Formula, Symmetry, Case, Method, WF [eV], measured
LaCoAl4(100) surface, Pmma, "top layer Al, then Al and LaCoAl", r²SCAN, 4.53, -
BiZr2O2, I4/mmm, "(101) surface, ending in half a plane of Bi over O", r²SCAN, 3.94, -
Cu3AsSeS3(221) surface, Cm, "top layer Cu3AsSeS3, then Cu3AsSeS3", r²SCAN, 5.43, -
YB4 (yttrium tetraboride), P4/mbm, "(221) facet, top layer Y, then 4 B", r²SCAN, 3.81, "YB4 (phase not stated): work function 3.2 eV (1530 to 1890 K, Richardson value, powder cathode on Ta after conditioning, thermionic emission)"
B2 PdCu, Pm-3m, "(110) surface, ending in PdCu over PdCu", r²SCAN, 5.03, -
PtRhTe4, P2/m, "(10-1) surface, ending in Te over Pt", r²SCAN+rVV10, 5.18, -
MnSnSb, Fmmm, "(010) surface, ending in half a plane of Sb over Sn", r²SCAN, 4.56, -
Heusler Ni2ZrIn(110) surface, Fm-3m, "top layer Ni2ZrIn, then Ni2ZrIn", r²SCAN, 4.03, -
MgCu2-type ZrFe2(110) surface, -, "top layer a half-occupied layer of Fe, then ZrFe", r²SCAN, 3.91, -
LaRh2Si2N(101) surface, I4/mmm, "top layer La, then Rh", r²SCAN, 2.44, -
Pd3Te2(11-20) surface, R32, "top layer 2 Te, then 2 Pd", r²SCAN, 5.06, -
Ho2Ni2In, Cmmm, "(010) surface, ending in In over Ho", r²SCAN, 4.15, -
La6As5Se(10-1) surface, C2/m, "top layer La6As5Se, then La6As5Se", r²SCAN+rVV10, 3.14, -
La3NiSi3(101) surface, Imm2, "top layer Si, then La, Si, La and Si", r²SCAN, 3.52, -
Y3Ir2PdIn2Sn(010) surface, Amm2, "top layer a half-occupied layer of YPdSn, then In", r²SCAN, 3.86, -
B2 YAu(100) surface, Pm-3m, "top layer Au, then Y", r²SCAN, 4.38, -
V6MnGa, Pm-3, "(100) surface, ending in half a plane of V over V2Ga", r²SCAN, 4.05, -
ZrRhSn(0001) surface, P-62c, "top layer Zr3Rh, then Rh", r²SCAN, 3.60, -
Sr3ZnRhO6(01-12) surface, R-3c, "top layer O, then SrZn", r²SCAN, 4.42, -
high-temperature trivanadium pentoxide(001) surface, -, "top layer O, then V and O", r²SCAN, 4.59, -
LaAuAl3(112) surface, I4mm, "top layer Al, then LaAl2", r²SCAN, 3.95, -
gamma-silicon nitride(111) surface, -, "top layer a half-occupied layer of Si, then Si and 4 N", r²SCAN, 5.47, -
Nb9Ni4Ge(110) surface, I4/mcm, "top layer 2 Nb, then Ni2Ge2", r²SCAN, 3.78, -
CaCdSn, P-62m, "(11-21) surface, ending in CdSn over Ca", r²SCAN, 3.61, -
Pd5ZnP(001) surface, P4/mmm, "top layer PdZn, then 2 Pd", r²SCAN, 4.44, -
Ta5Sb4(100) surface, I4/m, "top layer Sb, then Ta", r²SCAN, 4.75, -
Zr5Sn3S(0001) surface, P63/mcm, "top layer a half-occupied layer of Zr2S, then Zr3Sn3", r²SCAN, 3.42, -
Nb5B6(021) surface, Cmmm, "top layer Nb, then Nb and B", r²SCAN, 3.35, -
HfFeRhGa(111) surface, F-43m, "top layer Fe, then Ga", r²SCAN, 3.71, -
NbP, I41md, "(101) surface, ending in half a plane of P over Nb", r²SCAN, 4.62, -
CoSbS (cobalt antimony sulfide), P213, "(110) facet, top layer CoSbS, then Co", r²SCAN, 5.11, -
HfFeGa5(100) surface, P4/mmm, "top layer HfFeGa2, then 3 Ga", r²SCAN, 4.30, -